DFT results

optB88-vdW//r2SCAN+rVV10 run on clean Ru(0001), reaction [C4H11O3Si]H* + HfCp(NMe2)3 → [C4H11O3Si]Hf(C5H5)(NMe2)2* + HNMe2 (HfCp(NMe2)3 = (cyclopentadienyl)tris(dimethylamido)hafnium) at a full inhibitor layer of butyltrihydroxysilane (bound by Si(nBu)(OH)3 → SiC4H11O3* + ½ H2; 5.1 per nm²), surface cell area 1.57 nm² (remark: not checked against measurements; from a constrained structure, not a true saddle) finished: ETS relative to the separated reactants = 3.31 eV, Ea from the adsorbed state = 4.26 eV
HSE06-D3(BJ)//r2SCAN+rVV10 run on OH-terminated amorphous SiO2 (4.1 OH nm⁻²), reaction O-[C10H23Si]* + Hf(NMe2)4 → O-Hf(NMe2)3* + [C10H23Si]NMe2 (Hf(NMe2)4 = tetrakis(dimethylamido)hafnium) at a full inhibitor layer of (dimethylamino)dimethyl(octyl)silane (bound by SiMe2(nOct)(NMe2) + H* → SiC10H23* + C2H7N; 2.8 per nm²), surface cell area 1.45 nm² (remark: not checked against measurements; one patch of a glass that a learned potential made; the slab has a lower form) finished: ETS relative to the separated reactants = 2.10 eV, Ea from the adsorbed state = 3.09 eV, reaction energy from the separated reactants to the adsorbed products = 1.29 eV, reaction energy to the fully separated products, referenced to the separated reactants = 0.71 eV